Computed values

At the r2SCAN+rVV10 level, the reaction RuO4 → RuO3* + O* on clean Cu(110) surface (1.08 nm² of surface per supercell) (remark: this method missed its lab check on barriers) shows an activation barrier (from the adsorbed state) of 0.71 eV and a transition-state energy (relative to the separated reactants) of -4.24 eV.